Calculated properties

LDA predicts that PSe4Y (space group P-1) (at 0.5 GPa) has a calculated band gap of 0.7 eV.